InBi3Se6 [R3m, #160] was studied in HSE06 with spin-orbit coupling where it matters, at 300 K, where its density-of-states mass of the holes in HSE06 equals 0.35 mₑ.